Simulation summary

Mn2CoAl (space group F-43m), Sb substituting for Co, 1 in 8
functional: SevenNet-l3i5 (machine-learned potential)
substitutional energy: 2.18 eV

rhombohedral chromium(III) chloride, 2D sheet, number of layers: 1
functional: r²SCAN+rVV10
ΔHf: -1.51 eV atom⁻¹

Ga4PdRh2Y (space group R-3m, No. 166), (11-20) surface, film thickness 4.2 Å
functional: PBEsol
N(E) within ~0.2 eV of EF: 0.608 states/eV per atom

GaSr2Te4 (space group P2_1/m, No. 11)
functional: PBEsol
ΔHf: -1.04 eV atom⁻¹

ScYC3N6 (space group Cm, No. 8)
functional: r²SCAN
cell volume per atom: 11.9 A^3/atom

Sc2InN3 (space group Pmmm), neutral N interstitial, 24-atom cell
functional: HSE06
computed E_LUMO − E_HOMO: 0.822 eV
total spin magnetic moment of the cell: 1 μ_B
largest local magnetic moment (spin contribution): 0.263 μ_B

AlAgPdHf (space group F-43m, No. 216), Pb on the Al site, 1 of 8 replaced
functional: r²SCAN
N(E) within ~0.4 eV of EF: 0.345 states/eV per atom

InZn6Ba2 (space group P-3m1, No. 164)
functional: LDA
ΔHf: -0.13 eV atom⁻¹

Fr3TeSe (space group P3, No. 143), I on the Se site, 1 of 6 replaced
functional: r²SCAN
remark: doubtful: a missing or small moment may come from starting with too little spin, or none
substitutional energy: -0.13 eV

rhombohedral perovskite LAO, Er on the La site, 1 of 8 replaced
functional: PBEsol
substitutional energy: 0.95 eV

TiSn2S6 (space group R-3)
functional: HSE06+D3
cell volume per atom: 22.4 A^3/atom

Y4GeSnSe2 (space group I-4m2), neutral Se-on-Ge antisite, 32-atom cell, from the pure elements
functional: PET-OMat-S (machine-learned potential)
ΔEf: -1.91 eV

NbTiGe (space group P-62m, No. 189), neutral Ge-site vacancy (6-fold site), 27-atom supercell
functional: HSE06
N(E) within ~0.4 eV of EF: 0.323 states/eV per atom

Cu3Pd5 (space group Cmmm, No. 65), Li on the Cu site (next to 2 Cu and 10 Pd), 1 of 12 replaced
functional: PBEsol
substitutional energy: -0.64 eV

CrNb4ZrC6 (space group P2/m, No. 10), neutral C-site vacancy (site 1 of 4), 24-atom supercell, elemental reference states
functional: PET-OMat-S (machine-learned potential)
remark: not the ground state
ΔEf: 0.11 eV

AGSe (space group P-4m2, No. 115), Zn on the Ga site, 1 of 8 replaced
functional: PBEsol
substitutional energy: 0.28 eV

MgCuInTe3 (space group Cm), (010) surface, 4.4 Å film
functional: HSE03
computed energy gap: 2.11 eV

Co2Cu2Cl6IBr (space group P1, No. 1)
functional: MACE-MPA-0 (machine-learned potential)
cell volume per atom: 30.7 A^3/atom

diyttrium carbide (space group Fd-3m, No. 227), (001) surface, film thickness 12.8 Å
functional: r²SCAN
surface formation energy: 0.91 J m-2

Sn6ZnMgO8, 2D sheet
functional: PBEsol
mean nearest-neighbour distance: 2.137 Å
thickness excluding van der Waals radii: 6.870 Å
length of lattice vector a: 5.443 Å
mean Mg–neighbor distance (4 nearest neighbors): 1.974 Å
mean Zn–neighbor distance (4 nearest neighbors): 1.991 Å

CrNa3Cl6 (space group P-31c, No. 163), Se on the Cl site, 1 of 24 replaced
functional: r²SCAN
remark: doubtful
substitutional energy: 2.77 eV

ZnAu2At4 (space group P-42m, No. 111), Ag on the Zn site, 1 of 4 replaced
functional: r²SCAN
length of lattice vector a: 6.534 Å
lattice constant c: 6.252 Å
average nearest-neighbor distance at the 4-coordinate dopant site: 2.905 Å
change in average atomic volume: 0.082 %

Sr2SiO4 (space group Fddd), (001) surface, 12.9 Å film
functional: HISS
valence band maximum below the vacuum level: 7.45 eV

Y2CuAgSe4 (space group Pm)
functional: PET-OMat-S (machine-learned potential)
transverse sound velocity vt of the polycrystalline aggregate: 1.989 km/s
Debye temperature from elastic constants: 226.6 K

AuTa (space group P4/mmm, No. 123), (101) surface, film thickness 11.8 Å
functional: rMS-RPBEl
workfunction: 4.53 eV

V3ScB8 (space group P6/mmm, No. 191), neutral B-site vacancy (site 2 of 2), 48-atom supercell
functional: r²SCAN
mean outward relaxation of the nearest neighbours around the defect: -0.030 Å
maximum host-atom displacement: 0.056 Å

SnGaAu3 (space group P2_1/m, No. 11), (010) surface, film thickness 8.4 Å
functional: HSE12s+SOC
workfunction: 4.68 eV

Ti6C2N (space group P4_2/mnm, No. 136)
functional: r²SCAN
ΔHf: -1.02 eV atom⁻¹

Sn3Ge4Si5 (space group Pm), Pb substituting for Si (site 3 of 5), 1 in 10
functional: HSE06
remark: doubtful: it includes the strain energy of another functional's geometry
substitutional energy: 0.73 eV

InSrBa2 (space group P4/mmm, No. 123), Sn on the In site, 25% Sn doping
functional: HSE06
N(E) within ~0.4 eV of EF: 0.850 states/eV per atom

SnAlPt5 (space group P4/mmm, No. 123), neutral Pt-site vacancy (11-fold site), 28-atom supercell, elemental reference states
functional: SG4
ΔEf: 1.50 eV

AlKS2 (space group C2/c, No. 15), (001) surface, film thickness 7.6 Å
functional: MS-PBEl
remark: doubtful: it includes the strain energy of another functional's geometry
surface formation energy: 0.49 J m-2